DFT results

| Compound | Case | Functional | Remark | Adsorption energy before reaction (negative if bound) [eV] | Reaction energy (from the separated reactants to the product) [eV] |
|---|---|---|---|---|---|
| adsorbate-free Si(001)-(2×1) | reaction BH3(g) → BH2* + H* (dissociative adsorption; BH2 goes to the Ge atom and H to the Si atom) at neighbouring atoms of two dimers in one row (bare Si and bare Ge), 2.36 nm² surface cell | r2SCAN+rVV10 | not checked against measurements | -2.18 | -1.42 |